crystal	case	theory	remark	transition-state energy, E_TS, with the bare neutral dangling bond and H₂O in the gas phase as the energy zero [eV]
Si DB backed by three O atoms near the Si(110)/SiO₂ interface	4.3 Å into the amorphous SiO2 from interface 2, total charge 0, reaction: Si• + H2O → Si-OH + H	RPBE	one path at one site in one model; an end point may not be fully relaxed; more than one step, with one saddle converged; r2SCAN's zero-point terms may not suit the hybrids; not checked against measurements	0.61
a Ga dangling bond (backed by three N) near the interface of HfO2 on GaN(0001)	0.7 Å into the GaN from interface 1, the Ga face, (0001), of GaN against HfO2, total charge 0, reaction: Ga• + H2O → Ga-OH + H	HSE06	one path at one site in one model; the released atom ends up bonded, not free; a doubtful saddle; no saddle lies above both ends; more than one step, with one saddle converged; not checked against measurements	0.59